Simulation summary

InHCl (space group I4/mmm, No. 139)
functional: WC
calculated smallest direct gap: 2.597 eV